Simulation summary

crystal; symmetry; system; functional; ionisation energy [eV]
YAsS (010) surface; Pnma, orthorhombic; 7.5 Å thick film; HISS; 5.37